First-principles data

Task: estimate the SevenNet-l3i5 (machine-learned potential) result for strontium trisulfide (Aea2) (-1.2% (001) biaxial strain) (remark: doubtful: it relaxed to a cell whose proportions differ from the given one's by over 8%).
Answer: energy relative to the unstrained cell 0.938 meV/atom and mean in-plane stress, positive in tension -0.469 GPa

Task: estimate the rev-vdW-DF2 result for GaTlSSe (P3m1) (+1.5% strain applied along the [1-100] axis).
Answer: energy relative to the unstrained cell 0.861 meV/atom and uniaxial stress, positive in tension 0.773 GPa

Task: estimate the SevenNet-l3i5 (machine-learned potential) result for SnAuCu (I4/mmm) (+3% biaxial (001) strain at constant perpendicular cell length).
Answer: energy relative to the unstrained cell 17.16 meV/atom and mean in-plane stress, positive in tension 4.410 GPa

Q: What does r²SCAN+D3(BJ) give for rhombohedral dibismuth triselenide (R-3m) (+0.5% strain applied along the [11-20] axis)?
A: The energy relative to the unstrained cell is 0.143 meV/atom and the uniaxial stress, positive in tension is 0.327 GPa.